DFT results

SCAN run on GeSi9 (R3m) (remark: doubtful: it includes the strain energy of another functional's geometry) finished: enthalpy of formation = 0.01 eV/atom
PBE+D3(BJ) run on TlIn2P3 (P3m1) finished: enthalpy of formation = -0.04 eV/atom
PBE run on 15R-SiC (remark: doubtful: it includes the strain energy of another functional's geometry) finished: enthalpy of formation = -0.27 eV/atom [measured: formation enthalpy -65.6 kJ/mol, or -0.34 eV/atom (15R, 298 K)]
SevenNet-l3i5 (machine-learned potential) run on S2SiO6 (P21/c) finished: enthalpy of formation = -1.49 eV/atom
vdW-DF run on SiSCl2 (C2/m, monoclinic) finished: enthalpy of formation = -0.38 eV/atom
PET-OMat-S (machine-learned potential) run on ZrAg3B2 (P6/mmm, hexagonal) finished: enthalpy of formation = 0.56 eV/atom
LDA run on KYHf2O6 (Amm2, orthorhombic) (remark: doubtful: it includes the strain energy of another functional's geometry) finished: enthalpy of formation = -3.54 eV/atom
LAK run on BaCaF2Br2 (R3m, rhombohedral) (remark: doubtful: it includes the strain energy of another functional's geometry) finished: enthalpy of formation = -3.27 eV/atom
r2SCAN run on langasite-type Sr3Ga3Si2TaO14 finished: enthalpy of formation = -2.93 eV/atom
r2SCAN run on BiSbTe3 (Immm, orthorhombic) finished: enthalpy of formation = -0.01 eV/atom
LDA run on ScIn2GaO6 (R3) finished: enthalpy of formation = -2.47 eV/atom
PET-OMAD-S (machine-learned potential) run on W3TaSi8 (P2/m) finished: enthalpy of formation = -0.45 eV/atom